Simulation summary

Y2CuZn2 (C2/m), (010) surface, ending in Y2CuZn2 over Y2CuZn2 by DFT (r2SCAN) -> out-of-plane displacement of outer yttrium atoms (positive away from the slab centre) -0.13 Å, out-of-plane displacement of outer copper atoms (positive away from the slab centre) -0.12 Å, out-of-plane displacement of outer zinc atoms (positive away from the slab centre) -0.02 Å
Sc2Mg2Ag (I4/mmm), (001) surface, ending in Mg over Sc by DFT (r2SCAN) -> out-of-plane displacement of outer magnesium atoms (positive away from the slab centre) -0.02 Å
tetragonal BaTiO3 (P4mm), (210) surface, ending in half a plane of BaO over TiO2 by DFT (r2SCAN) -> out-of-plane displacement of outer barium atoms (positive away from the slab centre) -0.03 Å, out-of-plane displacement of outer oxygen atoms (positive away from the slab centre) 0.01 Å
(010)-oriented orthorhombic SiSe2 surface (Ibam), outermost layer Se, subsurface Si by r²SCAN+rVV10 -> out-of-plane displacement of outer selenium atoms (positive away from the slab centre) 0.07 Å
orthorhombic Sr2IrO5 (strontium iridium oxide) (Pnma), (001) facet, outermost layer SrO, subsurface 2 O by DFT (r2SCAN) -> out-of-plane displacement of outer oxygen atoms (positive away from the slab centre) -0.05 Å, out-of-plane displacement of outer strontium atoms (positive away from the slab centre) -0.25 Å
tetragonal LaOCl (P4/nmm), (001) surface, ending in Cl over La by DFT (r2SCAN) -> out-of-plane displacement of outer chlorine atoms (positive away from the slab centre) 0.06 Å
tetragonal Th2Au intermetallic (I4/mcm), (101) facet, outermost layer Th, subsurface Au by DFT (r2SCAN) -> out-of-plane displacement of outer thorium atoms (positive away from the slab centre) -0.19 Å
(221)-oriented orthorhombic B3 Co1 La1 O7 surface (Cmme), outermost layer 2 O, subsurface B by r²SCAN+U -> out-of-plane displacement of outer oxygen atoms (positive away from the slab centre) -0.07 Å
monoclinic LaV3O9 (lanthanum vanadium oxide) (P21/m), (111) facet, outermost layer half a layer of O, subsurface half a layer of O, half a layer of O and O by DFT (r2SCAN) -> out-of-plane displacement of outer oxygen atoms (positive away from the slab centre) 0.07 Å
triclinic Y6OsI10 (yttrium osmium iodide) (P-1), (010) facet, outermost layer I, subsurface I and YI by r²SCAN+rVV10 -> out-of-plane displacement of outer iodine atoms (positive away from the slab centre) 0.03 Å
(010)-oriented monoclinic Ba2TiO4 surface, outermost layer half a layer of Ba2O2, subsurface Ba, 2 O, Ti, O, O, Ti, 2 O, Ba and Ba2O2 by DFT (r2SCAN) -> out-of-plane displacement of outer barium atoms (positive away from the slab centre) -0.18 Å, out-of-plane displacement of outer oxygen atoms (positive away from the slab centre) -0.19 Å
(10-11)-oriented shandite-type Ni3Sn2S2 surface, outermost layer half a layer of NiSn, subsurface S by DFT (r2SCAN) -> out-of-plane displacement of outer tin atoms (positive away from the slab centre) -0.34 Å, out-of-plane displacement of outer nickel atoms (positive away from the slab centre) -0.54 Å
rock-salt VN (Fm-3m), (210) surface, ending in VN over VN by DFT (r2SCAN) -> out-of-plane displacement of outer nitrogen atoms (positive away from the slab centre) -0.06 Å, out-of-plane displacement of outer vanadium atoms (positive away from the slab centre) -0.28 Å
cubic CaIn5O8 (calcium indium oxide) (F-43m), (110) facet, outermost layer half a layer of O, subsurface half a layer of In, half a layer of O and CaIn3O4 by DFT (r2SCAN) -> out-of-plane displacement of outer oxygen atoms (positive away from the slab centre) -0.03 Å
(010)-oriented monoclinic P1 S5 Sc6 surface (C2/m), outermost layer Sc2S2, subsurface Sc2PS by DFT (r2SCAN) -> out-of-plane displacement of outer scandium atoms (positive away from the slab centre) -0.19 Å, out-of-plane displacement of outer sulfur atoms (positive away from the slab centre) 0.07 Å
tetragonal Zr4Fe4Si7 (zirconium iron silicide) (I4/mmm), (110) facet, outermost layer half a layer of Si, subsurface half a layer of Fe, half a layer of Si and 2 Si by DFT (r2SCAN) -> out-of-plane displacement of outer silicon atoms (positive away from the slab centre) -0.11 Å